## InSc2N3 (indium scandium nitride) (Immm), on the lattice of YSc2N3
PBEsol results
mean distance to the nearest neighbour: 2.259 Å
mean distance from the In site to its 6 nearest neighbours: 2.349 Å

## ordered In0.5Ga0.5S, freestanding sheet
PBE results
mean distance to the nearest neighbour: 2.463 Å
height between the outermost atoms: 4.947 Å
lattice constant a: 3.768 Å
mean distance from the S site to its 3 nearest neighbours: 2.463 Å

## Br1 C1 I1 Lu2 N1, freestanding sheet
PBEsol results
mean distance to the nearest neighbour: 2.137 Å
height between the outermost atoms: 6.453 Å
lattice constant a: 3.642 Å
lattice constant b: 7.081 Å
mean distance from the Lu site to its first shell of neighbours: 2.404 Å

## GaAs (gallium arsenide) (P63mc), on the lattice of InAs
PBE results
mean distance to the nearest neighbour: 2.669 Å
mean distance from the Ga site to its 4 nearest neighbours: 2.673 Å

## S1 Se3 V1 W1 (P3m1), +3% biaxial strain in the (0001) plane, other dimensions held
PBE+D3(BJ) results
mean distance to the nearest neighbour: 2.489 Å
shortest distance from S to its first shell of neighbours: 2.440 Å
longest distance from S to its first shell of neighbours: 2.440 Å

## Fe3 O10 P2 (C2/m), +2% uniaxial strain along [100], other dimensions held
PBE results
mean distance to the nearest neighbour: 1.656 Å
shortest distance from Fe to its first shell of neighbours: 1.864 Å
longest distance from Fe to its first shell of neighbours: 2.183 Å

## K1 O1 Te1 Ti1 (Pmm2), +2% biaxial strain in the (010) plane, other dimensions held
PBE results
mean distance to the nearest neighbour: 2.371 Å
shortest distance from Ti to its first shell of neighbours: 1.955 Å
longest distance from Ti to its first shell of neighbours: 1.955 Å

## InGaAlN3 (Cm), +3% biaxial strain in the (001) plane, other dimensions held
PBEsol results
mean distance to the nearest neighbour: 1.978 Å
shortest distance from N to its first shell of neighbours: 1.907 Å
longest distance from N to its first shell of neighbours: 2.197 Å